DD-RSH-CAM predicts that CsHBr2 (space group I4/mcm) (on the lattice of TlHBr2) has a computed Eg (direct) of 7.659 eV.